the aqueous cleavage of the Si-N bond of Si(NHSiH3)2(OH)-NHSiH3 (a cluster model of silicon nitride) by NH2OH (by its O), 3 further explicit waters, etchant at 1 mol/L, associative path by PBE0-D3(BJ)/SMD//B3LYP-D4 (remark: this method missed its lab check; the change with temperature is unreliable; ωB97M-V's Si-N barriers are far below those from measured etch rates) → log10 of the pseudo-first-order Eyring rate constant per bond in s⁻¹ at 80 °C and 1 mol/L etchant 2.6
Ge-Ge bond breaking by HF in aqueous germanium etching (cluster model GeH(OH)2-GeH3), 3 further explicit waters, etchant at 1 mol/L, associative path by ωB97M-V/C-PCM//B3LYP-D4 (remark: this method missed its lab check; the change with temperature is unreliable; ωB97M-V's barriers for Ge and SiGe are far above those from measured etch rates) → log10 of the pseudo-first-order Eyring rate constant per bond in s⁻¹ at 80 °C and 1 mol/L etchant -10.6
Si-H bond cleavage in Si(SiH3)(SnH3)(OH)-H (SiGeSn cluster model) by aqueous HF, 3 further explicit waters, etchant at 1 mol/L, associative path by ωB97M-V/C-PCM//B3LYP-D4 (remark: this method missed its lab check; the change with temperature is unreliable) → log10 of the pseudo-first-order Eyring rate constant per bond in s⁻¹ at 80 °C and 1 mol/L etchant 0.4
the aqueous cleavage of the In-P bond of In(OH)2(H2O)-PH2 (a cluster model of InP) by water, no further explicit waters, etchant at 1 mol/L, hydrolysis by DLPNO-CCSD(T)/CBS//B3LYP-D4 plus ωB97M-V/SMD solvation (remark: this method missed its lab check; the change with temperature is unreliable; a lower path may exist; the metal has fewer neighbors than in many solids, so may react far more easily than its film; the metal may hold too few waters; ωB97M-V's barriers on metals are below measured ones) → lg(k/s⁻¹) per bond from Eyring theory in pure H2O at 80 °C -8.2, lg(k/s⁻¹) per bond from Eyring theory in pure H2O at 160 °C -5.1
aqueous cleavage of the In-O bond of In(OH)2(H2O)-OZn(OH)(H2O)2 (a cluster model of an oxide of In, Ga, Zn or Sn, such as IGZO or ITO) by OH⁻, 3 further explicit waters, etchant at 1 mol/L, hydrolysis by LC-ωPBE-D3(BJ)/SMD//B3LYP-D4 (remark: this method missed its lab check; the change with temperature is unreliable; the metal has fewer neighbors than in many solids, so may react far more easily than its film; the metal may hold too few waters; ωB97M-V's barriers on metals are below measured ones; forms with a further bridge, which can be much lower, were left out) → log10 of the pseudo-first-order Eyring rate constant per bond in s⁻¹ at 80 °C and 1 mol/L etchant 7.4
Ge-Si oxidation reaction of Ge(SiH3)2F-SiH3 (a molecular model of SiGe) with aqueous peroxyacetic acid, 3 further explicit waters, etchant at 1 mol/L, multistep oxidation by ωB97M-V/C-PCM//B3LYP-D4 (remark: this method missed its lab check; the change with temperature is unreliable; ωB97M-V's barriers for Ge and SiGe are far above those from measured etch rates) → log10 of the pseudo-first-order Eyring rate constant per bond in s⁻¹ at 80 °C and 1 mol/L etchant -2.5
aqueous cleavage of the Si-O bond of SiF-O at a corner of the cube Si8O12, whose other corners bear H (a cluster model of SiO2) by water, 3 further explicit waters, in pure water, associative path by PBE0-D3(BJ)/SMD//B3LYP-D4 (remark: this method missed its lab check; the change with temperature is unreliable) → lg(k/s⁻¹) per bond from Eyring theory in pure H2O at 80 °C 1.9, lg(k/s⁻¹) per bond from Eyring theory in pure H2O at 160 °C 2.3
aqueous cleavage of the Si-O bond of Si(OH)2F-OSi(OH)3 (a cluster model of SiO2) by water (helped by NH4⁺), 3 further explicit waters, etchant at 1 mol/L, associative path by r²SCAN-D4/SMD//B3LYP-D4 (remark: this method missed its lab check; the change with temperature is unreliable) → log10 of the pseudo-first-order Eyring rate constant per bond in s⁻¹ at 80 °C and 1 mol/L etchant 3.5
rupture of the silicon–carbon bond of the low-k organosilicate model compound Si(OSiH3)3-CH3 by HF in an aqueous medium, 3 further explicit waters, etchant at 1 mol/L, direct path with no adduct by ωB97M-V/C-PCM//B3LYP-D4 (remark: this method missed its lab check; the change with temperature is unreliable) → log10 of the pseudo-first-order Eyring rate constant per bond in s⁻¹ at 80 °C and 1 mol/L etchant -15.7
aqueous Ge-H scission on germanium (GeH(GeH3)2-H cluster) with F⁻ as the etching species, 1 further explicit water, etchant at 1 mol/L, direct path with no adduct by LC-ωPBE-D3(BJ)/SMD//B3LYP-D4 (remark: this method missed its lab check; the change with temperature is unreliable; with so few waters the separated reactants lie too high, so the etchant seems too reactive; ωB97M-V's barriers for Ge and SiGe are far above those from measured etch rates) → log10 of the pseudo-first-order Eyring rate constant per bond in s⁻¹ at 80 °C and 1 mol/L etchant -11.6
aqueous cleavage of the Ti-N bond of Ti(NH2)3-NHTi(NH2)3 (a cluster model of a nitrogen-rich nitride of Ti) by HF2⁻, 3 further explicit waters, etchant at 1 mol/L, a path on which the metal first binds the new group by r²SCAN-D4/SMD//B3LYP-D4 (remark: this method missed its lab check; the change with temperature is unreliable; the metal has fewer neighbors than in many solids, so may react far more easily than its film; the metal may hold too few waters; ωB97M-V's barriers on metals are below measured ones; forms with a further bridge, which can be much lower, were left out) → log10 of the pseudo-first-order Eyring rate constant per bond in s⁻¹ at 80 °C and 1 mol/L etchant 6.4
the aqueous cleavage of the Sn-O bond of Sn(OH)3-OSn(OH)3 (a cluster model of SnO2) by acid hydrolysis with H3O⁺, 1 further explicit water, etchant at 1 mol/L, hydrolysis by ωB97M-V/C-PCM//B3LYP-D4 (remark: this method missed its lab check; the change with temperature is unreliable; the metal has fewer neighbors than in many solids, so may react far more easily than its film; the metal may hold too few waters; with so few waters the separated reactants lie too high, so the etchant seems too reactive; ωB97M-V's barriers on metals are below measured ones; forms with a further bridge, which can be much lower, were left out) → log10 of the pseudo-first-order Eyring rate constant per bond in s⁻¹ at 80 °C and 1 mol/L etchant 4.9, log10 of the pseudo-first-order Eyring rate constant per bond in s⁻¹ at 160 °C and 1 mol/L etchant 6.5